compound & case & functional & remark & result \\
\hline
bare Mo(110) & reaction [C5H7O2]* + Mo(NtBu)2(NMe2)2 → NMe2* + [C5H7O2]Mo(NtBu)2(NMe2)* (Mo(NtBu)2(NMe2)2 = bis(tert-butylimido)bis(dimethylamido)molybdenum) at a full inhibitor layer of acetylacetone (enol) (bound by Hacac → C5H7O2* + ½ H2; 3.3 per nm²), less one molecule per cell,, 1.54 nm² cell & rev-vdW-DF2//r2SCAN+rVV10 & not checked against measurements & final-state energy with products adsorbed, relative to reactants at infinite separation 0.46 eV \\
step from cyclo[CH(O)CHCHCHCH]* and O* (initial state) to cyclo[CCH(O)CHCHCH]* and OH* (final state) on the Ru(10$\bar{1}$5) facet & - & rev-vdW-DF2 & not checked against measurements & reaction energy for separately adsorbed reactants and products 0.24 eV \\